r²SCAN+rVV10 gives NaScZr2S6 [P-31m, No. 162] a bulk modulus K of 33 GPa.
DFT (r2SCAN) gives Ca6MgO7 [R-3, No. 148] a bulk modulus K of 121 GPa.
r²SCAN+rVV10 predicts that Ac3SbAsN [P2_1/c, No. 14] has a bulk modulus K of 52 GPa.
DFT-PBEsol gives LaMo6Se6S2 [R-3, No. 148] a bulk modulus K of 85 GPa.
r²SCAN+rVV10 gives RbYMnTe3 [Cmcm, No. 63] a bulk modulus K of 23 GPa.
r²SCAN+rVV10 predicts that ordered Hg0.25Cd0.75 [P6_3/mmc, No. 194] has a bulk modulus K of 55 GPa.
DFT (r2SCAN) gives Pt2Ga3 [P-3m1, No. 164] a bulk modulus K of 148 GPa.
r²SCAN+U predicts that Cu3HfTa3O11 [C2/c] has a bulk modulus K of 193 GPa.
DFT (r2SCAN) predicts that CsGa3Th3Te3 [P-31m] has a bulk modulus K of 38 GPa.
DFT (r2SCAN) gives Nd3Ac5O12 [P3m1, No. 156] a bulk modulus K of 113 GPa.
r²SCAN+rVV10 gives In4SnSe2S6 [Cm, No. 8] a bulk modulus K of 52 GPa.
DFT-PBEsol predicts that RaPdSi [P2_13, No. 198] has a bulk modulus K of 67 GPa.
r²SCAN+D4 predicts that Hf2TiTe2 [I4/mmm] has a bulk modulus K of 47 GPa.
DFT (r2SCAN) predicts that Rh2TiIn [I4/mmm, No. 139] has a bulk modulus K of 196 GPa.
DFT (r2SCAN) predicts that Sc17Co8Ga7 [Fm-3m, No. 225] has a bulk modulus K of 88 GPa.
r²SCAN+rVV10 predicts that K2LiGdH6 [Fm-3m, No. 225] has a bulk modulus K of 22 GPa.
DFT (r2SCAN) predicts that Fe7AlB6 [Amm2, No. 38] has a bulk modulus K of 223 GPa.
DFT-PBEsol gives MgNb2O6 [C2/m, No. 12] a bulk modulus K of 111 GPa.
DFT (r2SCAN) gives Al3RuO6 [C2, No. 5] a bulk modulus K of 258 GPa.
r²SCAN+rVV10 predicts that AcSCl [Pnma, No. 62] has a bulk modulus K of 60 GPa.
DFT (r2SCAN) gives LiY2AsO6 [P2_1/c, No. 14] a bulk modulus K of 140 GPa.
DFT (r2SCAN) gives Zr2O2Te [P-3m1, No. 164] a bulk modulus K of 137 GPa.
DFT (r2SCAN) predicts that HfGe [Pnma, No. 62] has a bulk modulus K of 137 GPa.
DFT (r2SCAN) predicts that Cu2CdO4 [Fddd, No. 70] has a bulk modulus K of 72 GPa.
DFT (r2SCAN) gives Mg2Ti3Pd17Au6 [R-3m, No. 166] a bulk modulus K of 170 GPa.
r²SCAN+rVV10 gives Mg7TeI12 [R-3, No. 148] a bulk modulus K of 23 GPa.
r²SCAN+rVV10 gives Ba2AgPb2AsTe3 [P-6m2] a bulk modulus K of 44 GPa.
DFT (r2SCAN) gives NiSnF6 [R-3, No. 148] a bulk modulus K of 31 GPa.
r²SCAN+U gives Cu2Mn3(AsO4)3 [C2/c] a bulk modulus K of 113 GPa.
DFT (r2SCAN) predicts that Ti2FeHg [P4/nmm] has a bulk modulus K of 107 GPa.
DFT (r2SCAN) gives Zr4Cu4In3Ge [P-43m] a bulk modulus K of 115 GPa.
DFT (r2SCAN) predicts that Li2SrBr4 [C2/m, No. 12] has a bulk modulus K of 13 GPa.